{"compound": "orthorhombic Ta2MoRu3Si3", "space_group": "Amm2", "method": "r²SCAN", "remark": "doubtful: the average over energy may be far from the value at the Fermi level itself, and can even change the other way", "density of electronic states g(E) within roughly 0.2 eV on either side of the Fermi level [states/eV per atom]": 0.595}
{"compound": "TiOCl", "space_group": "Pmmn", "method": "LDA", "density of electronic states g(E) within roughly 0.2 eV on either side of the Fermi level [states/eV per atom]": 0.461}
{"compound": "orthorhombic SrPbZrRuO6", "space_group": "Pmmm", "method": "PBE", "density of electronic states g(E) within roughly 0.2 eV on either side of the Fermi level [states/eV per atom]": 0.484}
{"compound": "trigonal AuSbTe2", "space_group": "P3m1", "method": "LAK", "density of electronic states g(E) within roughly 0.2 eV on either side of the Fermi level [states/eV per atom]": 0.298}
{"compound": "tetragonal CrTeO6", "space_group": "P4mm", "method": "PBEsol", "density of electronic states g(E) within roughly 0.2 eV on either side of the Fermi level [states/eV per atom]": 0.137}
{"compound": "Ag3In", "space_group": "Cmmm", "method": "PBEsol", "density of electronic states g(E) within roughly 0.2 eV on either side of the Fermi level [states/eV per atom]": 0.302}
{"compound": "hexagonal Ga2AsCl", "space_group": "P-6m2", "method": "PBE", "density of electronic states g(E) within roughly 0.2 eV on either side of the Fermi level [states/eV per atom]": 0.229}
{"compound": "tetragonal Ti5Se4", "space_group": "I4/m", "method": "r²SCAN", "density of electronic states g(E) within roughly 0.2 eV on either side of the Fermi level [states/eV per atom]": 0.703}
{"compound": "cubic RhMg", "space_group": "Pm-3m", "system": "in the unit cell of RhAl", "method": "r²SCAN", "density of electronic states g(E) within roughly 0.2 eV on either side of the Fermi level [states/eV per atom]": 0.418, "arithmetic mean of the Voigt and Reuss shear moduli [GPa]": 90.53, "VRH-averaged elastic modulus E [GPa]": 237.1, "c11 [GPa]": 299.3, "c12 [GPa]": 161.9, "c44 [GPa]": 108.9}
{"compound": "tetragonal HfNiAl2", "space_group": "I4/mmm", "system": "4.5 GPa", "method": "PBE", "density of electronic states g(E) within roughly 0.2 eV on either side of the Fermi level [states/eV per atom]": 0.627}
{"compound": "trigonal BiNb2SbS4", "space_group": "P-3m1", "system": "+1% biaxial strain parallel to (0001)", "method": "PBEsol", "remark": "doubtful", "density of electronic states g(E) within roughly 0.2 eV on either side of the Fermi level [states/eV per atom]": 0.231}
{"compound": "monoclinic Ga2Al2N3P", "space_group": "Cm", "system": "uniaxial strain ∥ [010]: +3.6%, transverse dimensions constant", "method": "PBE", "density of electronic states g(E) within roughly 0.2 eV on either side of the Fermi level [states/eV per atom]": 0.012, "strain-induced change in total energy [meV per atom]": 12.43, "longitudinal stress in uniaxial tension (+) or compression (−) [GPa]": 8.138}
{"compound": "orthorhombic FeCoGa2", "space_group": "Pmc2_1", "method": "PBE", "density of electronic states g(E) within roughly 0.2 eV on either side of the Fermi level [states/eV per atom]": 0.820, "spin polarization P close to the Fermi level [%]": -50.06, "max. atomic spin moment m_s [μ_B]": 2.086}
{"compound": "monoclinic Ni4AgCuBi2", "space_group": "Pm", "method": "PBEsol", "density of electronic states g(E) within roughly 0.2 eV on either side of the Fermi level [states/eV per atom]": 0.751}
{"compound": "trigonal CoAl2", "space_group": "P-3m1", "method": "PBEsol", "density of electronic states g(E) within roughly 0.2 eV on either side of the Fermi level [states/eV per atom]": 0.604, "average Fermi velocity [10⁵ m/s]": 4.635, "spin polarization P close to the Fermi level [%]": -5.60, "max. atomic spin moment m_s [μ_B]": 0.469, "intraband plasma frequency ω_p (isotropic average) [eV]": 5.775, "intraband plasma energy for polarisation parallel to the basal plane [eV]": 5.403}
{"compound": "hexagonal VReSe4", "space_group": "P-6m2", "method": "rev-vdW-DF2", "density of electronic states g(E) within roughly 0.2 eV on either side of the Fermi level [states/eV per atom]": 0.886, "spin polarization P close to the Fermi level [%]": 11.79, "max. atomic spin moment m_s [μ_B]": 0.250}
{"compound": "trigonal NiAgIn", "space_group": "P3m1", "method": "rSCAN", "density of electronic states g(E) within roughly 0.2 eV on either side of the Fermi level [states/eV per atom]": 0.464}
{"compound": "rhombohedral VSeTe", "space_group": "R3m", "method": "PBE+D3(BJ)", "density of electronic states g(E) within roughly 0.2 eV on either side of the Fermi level [states/eV per atom]": 0.427, "average Fermi velocity [10⁵ m/s]": 2.316, "spin polarization P close to the Fermi level [%]": -36.44, "max. atomic spin moment m_s [μ_B]": 0.761}
{"compound": "rock-salt TiN", "space_group": "Fm-3m", "method": "PBEsol", "density of electronic states g(E) within roughly 0.2 eV on either side of the Fermi level [states/eV per atom]": 0.401, "average Fermi velocity [10⁵ m/s]": 7.385}
{"compound": "cubic tungsten(VI) sulfide", "space_group": "Pm-3m", "method": "LDA", "density of electronic states g(E) within roughly 0.2 eV on either side of the Fermi level [states/eV per atom]": 0.609, "average Fermi velocity [10⁵ m/s]": 5.642}
{"compound": "rhombohedral LaNdH6", "space_group": "R-3m", "method": "LDA", "remark": "doubtful", "density of electronic states g(E) within roughly 0.2 eV on either side of the Fermi level [states/eV per atom]": 0.810, "spin polarization P close to the Fermi level [%]": 96.79}
{"compound": "Ti2IrCo5", "space_group": "Amm2", "method": "LDA", "density of electronic states g(E) within roughly 0.2 eV on either side of the Fermi level [states/eV per atom]": 1.306}
{"compound": "cubic Ti3Sn", "space_group": "Pm-3m", "system": "ε_[001] = +0.75%, uniaxial", "method": "PBEsol", "density of electronic states g(E) within roughly 0.2 eV on either side of the Fermi level [states/eV per atom]": 1.361, "average Fermi velocity [10⁵ m/s]": 1.936, "strain-induced change in total energy [meV per atom]": 0.036, "longitudinal stress in uniaxial tension (+) or compression (−) [GPa]": 0.153}
{"compound": "tetragonal PtAl5", "space_group": "P4/mmm", "method": "LDA", "density of electronic states g(E) within roughly 0.2 eV on either side of the Fermi level [states/eV per atom]": 0.381}
{"compound": "Pt2Pd3Ge2Sn3", "space_group": "P3m1", "method": "LDA", "density of electronic states g(E) within roughly 0.2 eV on either side of the Fermi level [states/eV per atom]": 0.447}
{"compound": "hexagonal CsAuO2", "space_group": "P6_3/mmc", "method": "PBEsol", "density of electronic states g(E) within roughly 0.2 eV on either side of the Fermi level [states/eV per atom]": 0.432}
{"compound": "hexagonal TaMoS4", "space_group": "P-6m2", "method": "rVV10", "density of electronic states g(E) within roughly 0.2 eV on either side of the Fermi level [states/eV per atom]": 0.409}
{"compound": "cubic ordered Mg0.75Zn0.25Se", "space_group": "Pm-3m", "method": "PBEsol+D3(BJ)", "remark": "doubtful", "density of electronic states g(E) within roughly 0.2 eV on either side of the Fermi level [states/eV per atom]": 0.057}
{"compound": "B2 IrAl", "space_group": "Pm-3m", "method": "r²SCAN", "density of electronic states g(E) within roughly 0.2 eV on either side of the Fermi level [states/eV per atom]": 0.200, "arithmetic mean of the Voigt and Reuss shear moduli [GPa]": 111.4, "VRH-averaged elastic modulus E [GPa]": 291.7, "c11 [GPa]": 356.4, "c12 [GPa]": 202.9, "c44 [GPa]": 143.1}
{"compound": "monoclinic SnTa3CGe3", "space_group": "Cm", "method": "PBE", "density of electronic states g(E) within roughly 0.2 eV on either side of the Fermi level [states/eV per atom]": 0.384}
{"compound": "hcp elemental rhodium", "space_group": "P6_3/mmc", "method": "PBE", "density of electronic states g(E) within roughly 0.2 eV on either side of the Fermi level [states/eV per atom]": 1.733}
{"compound": "Pt4GeSi3", "space_group": "Pm", "method": "WC", "density of electronic states g(E) within roughly 0.2 eV on either side of the Fermi level [states/eV per atom]": 0.240}